Calculated properties

We ran GGA-PBEsol on Ni6GeSi (P4/mmm) (remark: doubtful) and found that its D(E) averaged from about 0.2 eV below to about 0.2 eV above EF is 0.464 states/eV per atom.
We ran GGA-PBEsol on Al₂FeO₄ (Fd3̄m) (+0.75% biaxial strain in the (001) plane) and found that its magnetization M is 0.00 Bohr magnetons per atom.
We ran HSE on Pb₂SbI (P3m1) and found that its calculated minimum direct band gap is 0.746 eV.
We ran r²SCAN on Sn₂LaKO₆ (I4̄2m) and found that its conduction-band effective mass is 0.33 m0.
When Sn₂VTaS₆TeSe (P3m1) (+2.4% biaxial strain in the (0001) plane, other dimensions held) is calculated with rVV10, the D(E) averaged from about 0.4 eV below to about 0.4 eV above EF is 0.436 states/eV per atom, the spin polarisation near the Fermi level is 37.87 %, the maximum site-projected spin moment is 1.212 μB, the energy relative to the unstrained structure is 11.53 meV atom⁻¹ and the half-trace of the in-plane stress tensor (compression negative) is 3.083 GPa.
When AlCu₃Pd₃Fe (P4̄m2) (+0.8% biaxial strain in the (001) plane) is calculated with EAM (force field), the V/N is 13.7 Å³ per atom.
We ran PET-MAD-S 1.6+D3(BJ) (machine-learned potential) on TiZrBa₂O₆ (Amm2) and found that its V/N is 13.9 Å³ per atom.
When Al₃Ru₂Ti₃ (Pmm2) (+1.6% uniaxial strain along [100]) is calculated with GGA-PBE, the d_max from Al to its first coordination shell is 3.227 Å and the mean lateral strain ε_lat is -0.602 %.
When tetragonal TiBaO₃ (+0.8% biaxial strain in the (100) plane) is calculated with PET-OMAD-S (machine-learned potential), the energy relative to the unstrained structure is 1.039 meV atom⁻¹ and the half-trace of the in-plane stress tensor (compression negative) is 1.635 GPa.
When InMn₃Ti₃P (Amm2) is calculated with PET-OMat-S (machine-learned potential), the K0 is 132 GPa.
When NiPdGe₂ (P2₁/m) is calculated with DFT-LDA, the enthalpy of formation is -0.44 eV/atom.
When Hg₆S₃Se₂Te (P3m1) is calculated with PET-MAD-S 1.6 (machine-learned potential), the single-crystal elastic constant C44 is 11.29 GPa.
As measured, In0.5Ga0.5P (alloy, F-43m) has a band gap of 1.85 eV (direct). We ran GW (G0W0 from PBE) on ordered In₀.₅Ga₀.₅P (P3m1) and found that its calculated minimum direct band gap is 1.393 eV.
We ran GGA-PBEsol on FeSc₃Y₃Sb₂ (Amm2) (-1% uniaxial strain along [010]) and found that its D(E) averaged from about 0.2 eV below to about 0.2 eV above EF is 1.008 states/eV per atom, its energy relative to the unstrained structure is 0.616 meV atom⁻¹ and its tension-positive uniaxial stress is -0.833 GPa.
We ran MACE-MPA-0 (machine-learned potential) on CuO (P4₂/mmc) (+2% biaxial strain in the (001) plane) and found that its energy relative to the unstrained structure is 4.768 meV atom⁻¹ and its half-trace of the in-plane stress tensor (compression negative) is 3.387 GPa.
We ran SevenNet-0 (machine-learned potential) on In₃PAsSb (Cm) and found that its enthalpy of formation is -0.17 eV/atom.